{"compound": "clean molybdenum (110) surface", "system": "reaction MoO2Cl2 → MoO2Cl2* (between the inhibitors) at a full inhibitor layer of butanoic acid (bound by nPrCOOH → C4H7O* + O* + ½ H2; 3.9 per nm²), supercell area of 1.54 nm²", "method": "optB88-vdW//r2SCAN+rVV10", "remark": "not checked against measurements; the inhibitors move aside, over an unknown barrier", "reaction energy (from the separated reactants to the adsorbed products) [eV]": -2.02}
{"compound": "elementary step cyclo[C(CC)CHCHC(CH)CHCH]* → cyclo[C(C)CHCHC(CC)CHCH]* + H* on the Ru(0001) surface", "method": "optB88-vdW//rev-vdW-DF2", "remark": "not checked against measurements", "reaction energy (each species adsorbed separately) [eV]": -0.14}